DFT results

According to HSE06, FeLu3Sb [#221] has a volume per atom of 25.0 Å³/atom.
According to PBEsol, LiY3Mg2 [#123] has a volume per atom of 26.0 Å³/atom.
At the OFR2 level, KGeO6I [P312] (-1.2% uniaxial strain along [1-100]) shows a volume per atom of 14.6 Å³/atom.
According to PET-OMAD-S (machine-learned potential), MgGeN2 [#166] (-1.5% equibiaxial strain in (10-10)) has a volume per atom of 9.2 Å³/atom.
At the PBEsol level, CuAu-ordered GaP0.5As0.5 shows a volume per atom of 21.4 Å³/atom.
At the HISS level, Hf4C3N [#221] shows a volume per atom of 12.2 Å³/atom.
At the r2SCAN+SOC level, Pd5In [P-6m2] shows a volume per atom of 16.0 Å³/atom.
At the PET-OMat-S (machine-learned potential) level, ordered ZnSe0.25S0.5Te0.25 [#8] shows a volume per atom of 23.3 Å³/atom.
According to LDA, Zn3SeTe2 [I-4m2] has a volume per atom of 25.1 Å³/atom.
At the r2SCAN+D3(BJ)-ATM level, Cs2TeCl4I2 [#139] (P = 4.5 GPa) shows a volume per atom of 30.5 Å³/atom.
According to PET-OMAD-S (machine-learned potential), AgAlTi2 [#123] has a volume per atom of 15.9 Å³/atom.
According to PET-MAD-S 1.6 (machine-learned potential), ordered Cd0.2Zn0.8Se0.2Te0.8 [#160] (+1.2% equibiaxial strain in (10-10)) has a volume per atom of 29.0 Å³/atom.
At the r2SCAN+D3(BJ)+SOC level, PtRhB2 [I-4m2] (at 3 GPa) shows a volume per atom of 13.0 Å³/atom.
According to SevenNet-0 (machine-learned potential), Bi2BaO6 [#162] has a volume per atom of 18.1 Å³/atom.
At the r2SCAN+SOC level, Hf4RhZn [P4/mmm] (+3% biaxial strain in the (001) plane) shows a volume per atom of 19.5 Å³/atom.
According to r²SCAN, Zr2ScN3 [#164] has a volume per atom of 11.8 Å³/atom.